Computed values

## rhombohedral NaBiZr2O6 in R3, No. 146
r²SCAN+D3(BJ)-ATM results
hole mass (harmonic mean over directions): 3.435 m_e

## monoclinic Ca5As8 in C2/m, No. 12
optPBE-vdW results
hole mass (harmonic mean over directions): 0.251 m_e